DFT results

## Mo2RuAl5 (P4/mmm)
GGA-PBEsol results
lattice parameter a: 3.790 Å
lattice parameter c: 8.172 Å

## CoPdGe2Si2 (R3m), Al at the Si position (4-fold site), site fraction 1/8
SG4 results
density of states N(E) averaged over approximately E_F ± 0.4 eV: 0.295 states/eV per atom

## In4Al2N5As (Cm), neutral As antisite on the In site (site 3 of 4), 36 atoms/cell
r²SCAN results
density of states N(E) averaged over approximately E_F ± 0.4 eV: 0.078 states/eV per atom

## SbAs3 (Fdd2)
N12-SX results
calculated band gap E_g: 0.00 eV

## YSc2Al2N5 (C2/m)
SevenNet-0 (machine-learned potential) results
incompressibility: 207 GPa

## CuB2SnO6 (P-1), S at the O position (site 1 of 3), site fraction 1/18
DD-RSH-CAM results
calculated E_gap (HOMO-LUMO): 4.561 eV
total spin magnetic moment of the cell: 3 μ_B
maximum local spin moment: 0.906 μ_B

## SrCaHgAs2 (Cmc21), (1 0 0) surface plane, d_slab = 8.7 Å
SG4 results
conduction band minimum below the vacuum level: 3.28 eV

## Ge3Si6C (Imm2), neutral Si-on-Ge antisite (site 1 of 3), 50-atom cell, from the pure elements
PET-OMat-S (machine-learned potential) results
formation energy E_f: -0.12 eV